With PBEsol ΔSCF on r2SCAN+rVV10 geometries, we obtain for a surface Cu atom (bonded to 9 Cu, and to Si of the adsorbate; level with the adsorbate-free surface's top heavy atom; Cu-Cu 2.49 to 2.58 Å, Cu-adsorbate Si 2.31 Å; one of 2 alike) beside the adsorbed product of the step SiMe3* → SiMe2* + Me* (earlier: SiMe3(NMe2) dissociates at its bond to NMe2) on pristine copper (111) substrate (coverage 1.14 per nm²) (remark: its lab check passed, but had no case like this; the product may have lower forms) a Cu 2p3/2 core-level binding energy (CLBE, Fermi-level reference, aligned to one measured peak) of 933.06 eV and a Cu 2p3/2 binding energy shift relative to the substrate peak of 0.25 eV.